DFT results

[DFT (LDA)] rs-Al₀.₇₅Sc₀.₂₅N with 4.17 cation% Ca and 4.17 cation% Hf, stress-free, one quasi-random Al32Sc12Hf2Ca2N48 cell (remark: not checked against measurements): lattice constant a = 4.196 Å
[r2SCAN ΔSCF on r2SCAN+rVV10 geometries] clean m-HfO₂(1̄11), F atom (bonded to Hf of the surface) of reacted TaF5 (split into F4Ta (on Hf and O) and F (on Hf)), coverage 0.76 per nm² (remark: not checked against measurements; other products may be lower): F 1s core-electron binding-energy shift relative to molecular TaF₅ in the gas phase, F bound to Ta, mean over 5 atoms = -3.91 eV, initial-state contribution to the F 1s core-level shift relative to F bonded to Ta in gaseous TaF₅, a mean over 5 such atoms = -2.37 eV, final-state effect on the F 1s BE shift, referenced to F bonded to Ta in the gas-phase TaF₅ molecule (average of 5 such atoms) = -1.54 eV
[all-electron r2SCAN ΔSCF on r2SCAN+rVV10 geometries] gaseous trimethylantimony (SbMe3), Sb atom (bonded to 3 C), isolated molecule (remark: its lab check passed, but lacked some of these elements): Sb 3d5/2 CLS relative to Sb coordinated to 3 H in an isolated SbH₃ molecule = -1.16 eV
[harmonic transition-state theory on RPBE//rev-vdW-DF2] AlHF₂* → AlHF* + F* on Ir(111) (remark: no saddle was found on the path): base-10 logarithm of the reactive sticking coefficient at 300 °C = 0.0
[r2SCAN ΔSCF on HSE06 geometries] amorphous Al₂O₃ film on amorphous InGa₃Zn₂O₈, O atom (bonded to 3 Ga at 1.96 to 2.02 Å and 1 In at 2.24 Å; 3.0 Å from the defect's centre; 6.3 Å into the amorphous InGa3Zn2O8 from the other interface) at interstitial O (charge -2; 6.5 Å into the amorphous InGa3Zn2O8 from the interface) in a stack (remark: atoms' shifts narrowly missed their lab check; one small model of the interface; includes a wider rearrangement of the stack; atoms move off their sites): O 1s binding energy shift with respect to the same atom without the defect = -1.08 eV
[HSE06 ΔSCF on r2SCAN+rVV10 geometries] anatase TiO₂(001) hydroxylated to 4.7 terminal OH groups/nm², C atom (in C8H25N4Ti; bonded to 3 H and N; one of 8 alike) of reacted Ti(NMe2)4 (turned into C8H25N4Ti (with H from the slab, on O)), coverage 0.78 per nm² (remark: its lab check passed, but had no case like this; the real surface's full reconstruction is left out; other products may be lower): BE(C 1s) relative to E_vac of the surface prior to adsorption (single-line experimental calibration) = 291.31 eV
[DFT-HSE06] rutile GeO₂ in P4₂/mnm, no. 136, Ir substitutional on Ge (Ir_Ge): dNN(Ir–O) at q = +1 = 1.92 Å, Δr(Ir) from the lattice site, q = +1 = 0.01 Å, dNN(Ir–O) at q = 0 = 1.94 Å, Δr(Ir) from the lattice site, q = 0 = 0.01 Å, dNN(Ir–O) at q = -1 = 2.00 Å, Δr(Ir) from the lattice site, q = -1 = 0.00 Å
[DFT-r2SCAN] C in Fd3̄m, no. 227, Mg–B defect pair (Mg_C–B_C), charge +1, C3v symmetry, atom: the defect's B, with 3 C and 1 Mg as neighbours: Einstein frequency along the stiffest axis (all other atoms fixed) = 1001 1/cm, Einstein-oscillator wavenumber ν̃_E for one atom vibrating along its second-stiffest axis in an otherwise rigid lattice = 996 1/cm, Einstein wavenumber along the softest principal axis (all other atoms fixed) = 928 1/cm
[DFT-r2SCAN] BN in P6₃mc, no. 186, wurtzite structure, in tension along [10-10], other stresses relaxed: minimum acoustic wave modulus ρv_min² (10% strain in tension) = 181.2 GPa
[DFT-HSE06] O substituted for the threefold-coordinated N of a dangling bond backed by three Ga, near the interface of Si₃N₄ with the polar faces of GaN, 1.0 Å into the GaN from interface 2, the N face, (000-1), of GaN against Si3N4 (remark: one site in one model): length of the shortest bond formed by the O atom, with Ga, charge state 0 = 1.879 Å
[HSE06 on r2SCAN geometries] amorphous InGaO_x (In/Ga = 1/2), O atom (bonded to 2 In and 2 Ga; 3.43 Å from the defect) at interstitial H (charge -1; as a hydroxyl; nearest metals Ga at 2.5 Å, Ga at 2.6 Å, In at 2.7 Å, In at 3.2 Å and Ga at 3.2 Å) (remark: such values missed their lab check; a learned potential made the glass; metals trap two of the electrons, and in HSE06 such forms are almost never as stable as charge +1): C_Q(¹⁷O) = -2.66 MHz
[DFT-r2SCAN] GaN, Ag interstitial (Agᵢ), charge +1: q_Bader(Ga) for one atom 1.1 Å from the defect center = 1.54 e, average Bader charge of 2 N atoms 1.9 Å from the defect center = -1.57 e, q_Bader(N) for one atom 2.4 Å from the defect center = -1.60 e, q_Bader(N) for one atom 2.7 Å from the defect center = -1.53 e, average Bader charge of 2 Ga atoms 3.0 Å from the defect center = 1.60 e, q_Bader(N) for one atom 3.1 Å from the defect center = -1.67 e
[DFT-r2SCAN] monoclinic (P21/c) Hf0.5Zr0.5O2 with Zn on 6.25% of the cation sites and W on 6.25% of the cation sites, stress-free, one quasi-random Hf14Zr14Zn2W2O64 cell (remark: not checked against measurements): average high-frequency dielectric constant ε∞ = 4.83
[DFT-r2SCAN] amorphous In-Ga-Zn-O (In:Ga:Zn = 2:1:1), O atom (bonded to 2 In and 1 Zn; to 3 In and 1 Zn without the defect; 2.66 Å from the defect) at interstitial H (charge -1; as a hydroxyl; nearest metals Zn at 2.6 Å, In at 2.7 Å, In at 3.0 Å, In at 3.1 Å and In at 3.1 Å) (remark: such values missed their lab check; a learned potential made the glass; metals trap two of the electrons, and in HSE06 such forms are almost never as stable as charge +1; includes a lasting rearrangement of the glass): C_Q(¹⁷O) = -3.73 MHz, EFG asymmetry parameter η = 0.86
[r2SCAN+rVV10] clean InP(001) with the (2×4) mixed-dimer reconstruction, reaction CCl4(g) → CCl3* + Cl* (dissociative adsorption; CCl3 goes to the P atom and Cl to the In atom) at the two atoms of one dimer (bare In and bare P), 2.77 nm² cell: zero-point energy correction to the activation energy from the adsorbed state = -0.03 eV, ZPE correction to the transition state energy, referenced to the separated reactants = -0.02 eV, zero-point correction to E_ads before reaction = 0.01 eV, change in the product's energy relative to the separated reactants on including ZPE = 0.01 eV
[RPBE on r2SCAN geometries] RhSi in Pnma, no. 62, Zn solute, rich limits set by the pure elements or spontaneous vacancies, ignoring other compounds (remark: not checked against measurements): equilibrium interstitial diffusion activation energy Q in the Rh-rich limit, measured from its lowest-energy site = 2.94 eV, equilibrium interstitial diffusion activation energy Q in the Si-rich limit, measured from its lowest-energy site = 2.35 eV